Simulation summary

strontium tantalum fluoride SrTaF7 (P2_1/m) by r2SCAN => strongest infrared line 502 cm-1, strongest infrared line's intensity 403 km/mol, total infrared intensity 2451 km/mol, highest polar longitudinal frequency 664 cm-1
Mg2TeSe (R3m) by r2SCAN+rVV10 and r2SCAN => strongest infrared line 259 cm-1, strongest infrared line's intensity 406 km/mol, total infrared intensity 1094 km/mol, highest polar longitudinal frequency 329 cm-1
CaTaO2N (Pmc21) by r2SCAN => strongest infrared line 707 cm-1, strongest infrared line's intensity 1749 km/mol, total infrared intensity 10141 km/mol, highest polar longitudinal frequency 1009 cm-1
lithium vanadium oxide LiVO2 (C2/m) by r2SCAN+U and HSE06 => strongest infrared line 428 cm-1, strongest infrared line's intensity 1160 km/mol, total infrared intensity 2979 km/mol, highest polar longitudinal frequency 718 cm-1
Ca3(BO3)2 (Pnnm) by r2SCAN => strongest infrared line 1248 cm-1, strongest infrared line's intensity 2302 km/mol, total infrared intensity 7924 km/mol, highest polar longitudinal frequency 1369 cm-1
CuInHfSeS2 (Cmcm) by r2SCAN => strongest infrared line 137 cm-1, strongest infrared line's intensity 1088 km/mol, total infrared intensity 2860 km/mol, highest polar longitudinal frequency 304 cm-1
Hg2Ni2OF6 (Fd-3m) by r2SCAN+U and HSE06 => strongest infrared line 330 cm-1, strongest infrared line's intensity 1066 km/mol, total infrared intensity 2603 km/mol, highest polar longitudinal frequency 511 cm-1
barium vanadium sulfide Ba2VS4 (P2_1/m) by r2SCAN+U+rVV10 and HSE06 => strongest infrared line 418 cm-1, strongest infrared line's intensity 527 km/mol, total infrared intensity 2462 km/mol, highest polar longitudinal frequency 489 cm-1
iron ruthenium oxide FeRuO4 (P2_1/c) by r2SCAN+U and HSE06 => strongest infrared line 546 cm-1, strongest infrared line's intensity 2673 km/mol, total infrared intensity 13347 km/mol, highest polar longitudinal frequency 781 cm-1
MgV(CO3)2 (R-3) by r2SCAN+U and HSE06 => strongest infrared line 1427 cm-1, strongest infrared line's intensity 5664 km/mol, total infrared intensity 7481 km/mol, highest polar longitudinal frequency 1590 cm-1
magnesium zinc beryllium oxide MgZn2BeO4 (I-42m) by r2SCAN => strongest infrared line 655 cm-1, strongest infrared line's intensity 1540 km/mol, total infrared intensity 4841 km/mol, highest polar longitudinal frequency 805 cm-1
NaCu(IO3)3 (P-1) by r2SCAN and HSE06 => strongest infrared line 718 cm-1, strongest infrared line's intensity 1225 km/mol, total infrared intensity 7454 km/mol, highest polar longitudinal frequency 848 cm-1
scheelite YNbO4 by r2SCAN => strongest infrared line 642 cm-1, strongest infrared line's intensity 2949 km/mol, total infrared intensity 6484 km/mol, highest polar longitudinal frequency 831 cm-1
YAlGeO5 (Pbam) by r2SCAN => strongest infrared line 486 cm-1, strongest infrared line's intensity 1180 km/mol, total infrared intensity 6156 km/mol, highest polar longitudinal frequency 861 cm-1
Ba2(BO3)Br (P-3m1) by r2SCAN => strongest infrared line 1208 cm-1, strongest infrared line's intensity 3067 km/mol, total infrared intensity 4561 km/mol, highest polar longitudinal frequency 1278 cm-1
Ca2AlSbO6 (P2_1/c) by r2SCAN => strongest infrared line 373 cm-1, strongest infrared line's intensity 753 km/mol, total infrared intensity 7913 km/mol, highest polar longitudinal frequency 787 cm-1
Sr6CaSn(BO3)6 (R-3) by r2SCAN => strongest infrared line 1176 cm-1, strongest infrared line's intensity 6398 km/mol, total infrared intensity 22700 km/mol, highest polar longitudinal frequency 1373 cm-1
Y3CuSiSe7 (P6_3) by r2SCAN => strongest infrared line 176 cm-1, strongest infrared line's intensity 1296 km/mol, total infrared intensity 3685 km/mol, highest polar longitudinal frequency 450 cm-1
cesium calcium magnesium fluoride Cs4CaMg3F12 (R-3m) by r2SCAN => strongest infrared line 440 cm-1, strongest infrared line's intensity 1660 km/mol, total infrared intensity 4563 km/mol, highest polar longitudinal frequency 550 cm-1
chalcopyrite MgGeP2 by r2SCAN => strongest infrared line 375 cm-1, strongest infrared line's intensity 735 km/mol, total infrared intensity 1498 km/mol, highest polar longitudinal frequency 419 cm-1
barium gallium arsenide BaGa2As2 (P2_1/c) by r2SCAN+rVV10 and r2SCAN => strongest infrared line 158 cm-1, strongest infrared line's intensity 284 km/mol, total infrared intensity 1225 km/mol, highest polar longitudinal frequency 255 cm-1
copper zinc tungsten oxide CuZnW2O8 (P1) by r2SCAN and HSE06 => strongest infrared line 744 cm-1, strongest infrared line's intensity 2346 km/mol, total infrared intensity 12317 km/mol, highest polar longitudinal frequency 937 cm-1
CdZnS2 (Cm) by r2SCAN => strongest infrared line 253 cm-1, strongest infrared line's intensity 356 km/mol, total infrared intensity 1118 km/mol, highest polar longitudinal frequency 331 cm-1
YScO2Te (P2_1/m) by r2SCAN => strongest infrared line 342 cm-1, strongest infrared line's intensity 1273 km/mol, total infrared intensity 4752 km/mol, highest polar longitudinal frequency 603 cm-1
zinc beryllium selenide Zn3BeSe4 (I-42m) by r2SCAN => strongest infrared line 449 cm-1, strongest infrared line's intensity 805 km/mol, total infrared intensity 2092 km/mol, highest polar longitudinal frequency 487 cm-1
silver bismuth sulfide AgBi3S5 (C2/m) by r2SCAN => strongest infrared line 68 cm-1, strongest infrared line's intensity 1772 km/mol, total infrared intensity 7889 km/mol, highest polar longitudinal frequency 309 cm-1
hafnium molybdenum oxide HfMo2O8 (P-31c) by r2SCAN+rVV10 and r2SCAN => strongest infrared line 767 cm-1, strongest infrared line's intensity 7708 km/mol, total infrared intensity 13863 km/mol, highest polar longitudinal frequency 1028 cm-1
Cd3O2S (Cc) by r2SCAN => strongest infrared line 349 cm-1, strongest infrared line's intensity 563 km/mol, total infrared intensity 3103 km/mol, highest polar longitudinal frequency 457 cm-1
calcium bismuth oxide Ca2Bi10O17 (P1) by r2SCAN+rVV10 and r2SCAN => strongest infrared line 262 cm-1, strongest infrared line's intensity 2373 km/mol, total infrared intensity 27497 km/mol, highest polar longitudinal frequency 682 cm-1
MnTeO3 (Pnma) by r2SCAN+U and HSE06 => strongest infrared line 608 cm-1, strongest infrared line's intensity 713 km/mol, total infrared intensity 3551 km/mol, highest polar longitudinal frequency 732 cm-1
Ba2SrSeO6 (Fm-3m) by r2SCAN => strongest infrared line 446 cm-1, strongest infrared line's intensity 3323 km/mol, total infrared intensity 7155 km/mol, highest polar longitudinal frequency 689 cm-1
olivine-type LiMgPO4 by r2SCAN => strongest infrared line 968 cm-1, strongest infrared line's intensity 743 km/mol, total infrared intensity 4105 km/mol, highest polar longitudinal frequency 1191 cm-1